First-principles data

r2SCAN shifted to the HSE06 gap predicts that ZnCa3Ge5O14 [P321] has a direct absorption edge (α = 1 μm⁻¹) of 5.15 eV, a calculated energy difference ΔE (absorption onset minus band gap) of 0.62 eV, a direct absorption edge (α = 10 μm⁻¹) of 6.13 eV, an α at 589 nm (direct transitions only) of 0.00 per μm and an ideal solar cell efficiency η (thickness L = 0.5 μm, direct absorption) of 0.0 %.
r2SCAN+rVV10 predicts that Au2Se6As2F12 [P-1] has a formation energy of -1.5 eV atom⁻¹.
r2SCAN meta-GGA predicts that Ru5TiSc4 [P4/mmm] has a 3d-projected local density of states at the Fermi level per eV per scandium atom of 0.39, a 3d-projected local density of states at the Fermi level per eV per titanium atom of 0.45 and a 4d-projected local density of states at the Fermi level per eV per ruthenium atom of 0.57.
r2SCAN+U gives CrFeMnO4 [P4122] a saturation magnetisation μ_0M_s of 0.46 T. Experimentally, CrFeMnO4 (spinel, Fd-3m) has a saturation moment per atom of 0.0357 μB (4 K).
r2SCAN+rVV10 gives C11H15CuN3O5 [P-1] a saturation magnetisation μ_0M_s of 0.038 T.
r2SCAN meta-GGA predicts that Mg3SrSi2 [C2/m] has a ⟨V_Bader⟩(Sr) of 20.8 Å³, a ⟨V_Bader⟩(Mg) of 7.9 Å³ and a ⟨V_Bader⟩(Si) of 46.2 Å³.
r2SCAN meta-GGA gives ZrNa6O5 [I4mm] an E_hull of 13 meV/atom, an energy of cohesion of 4.27 eV atom⁻¹ and a density of 3.23 g/cm³.
r2SCAN meta-GGA gives Sc6AsTe3S2 [C2/m] an ε″ (interband, 0.5 eV) of 44, an ε″ (interband, 0.75 eV) of 21, an ε″ (interband, 1 eV) of 7.5, an ε″ (interband, 1.25 eV) of 6.5, an ε″ (interband, 1.5 eV) of 9.8 and an ε″ (interband, 2 eV) of 11.
r2SCAN+rVV10 gives Sb3AsS6 [Cmc21] an electron effective mass along a of 0.51 m0, an electron effective mass along [001] of 1.0 m0 and an electron effective mass along [010] of 3.8 m0.
r2SCAN meta-GGA gives CuPd7Sb2 [I4/mmm] a Bader partial charge averaged over Pd sites of -0.23 e, a Bader partial charge averaged over Cu sites of 0.30 e and a Bader partial charge averaged over Sb sites of 0.64 e.
HSE06 hybrid DFT gives InTl2SbCl6 [R3] a calculated E_gap of 2.8 eV.
r2SCAN meta-GGA predicts that AuPt2Mg8 [C2/m] has a CIELAB lightness L* of 89, an a* of -1, a colour coordinate b* of 2 and a CIELAB chroma C* of 3.
r2SCAN+rVV10 predicts that Sr2LaSe3 [C2/m] has a volume per atom of 29 Å^3/atom.
r2SCAN meta-GGA gives MoPd2Zn [P4/mmm] a CIELAB lightness L* of 81, an a* of 2, a colour coordinate b* of 0.00 and a CIELAB chroma C* of 2.
r2SCAN+rVV10 gives LaCa3Se4 [Cmmm] a shortest Ca–Se distance of 2.93 angstrom and a shortest La–Se distance of 3.01 angstrom.
r2SCAN meta-GGA predicts that Ba3Ge6O9N4 [P3] has a stiffness coefficient c15 of -13.7 GPa.